SnPtSe4 (P2/m), +1% biaxial strain in the (100) plane by r2SCAN+D3(BJ) -> mean atomic volume 23.8 Å^3/atom
CsInO2 (P6_3/mmc), at 16 GPa by MACE-MPA-0+D3(BJ) (machine-learned potential) -> mean atomic volume 15.1 Å^3/atom
ScInO3 (R-3) by MACE-MPA-0 (machine-learned potential) -> mean atomic volume 13.5 Å^3/atom
BaAgFeAs2 (F222) by PET-OMat-S (machine-learned potential) -> mean atomic volume 23.3 Å^3/atom
In7N2P3As2 (Cm) by LDA -> mean atomic volume 22.3 Å^3/atom
HfZr3O8 (P-4m2) by revPBE -> mean atomic volume 11.7 Å^3/atom
InGaSe2 (I222), -0.75% biaxial strain in the (001) plane by r²SCAN -> mean atomic volume 25.9 Å^3/atom
LiRhZn2 (Fm-3m) by PBEsol -> mean atomic volume 13.1 Å^3/atom
LiLuCr3O8 (P3m1) by PBE+U -> mean atomic volume 11.0 Å^3/atom
InGaAl2N4 (Pm) by MACE-MPA-0 (machine-learned potential) -> mean atomic volume 12.2 Å^3/atom
K3W4O12 (Im-3m) by PET-MAD-S 1.6 (machine-learned potential) -> mean atomic volume 12.4 Å^3/atom
LiRhO2 (Fd-3m) by PET-OMat-S (machine-learned potential) -> mean atomic volume 9.8 Å^3/atom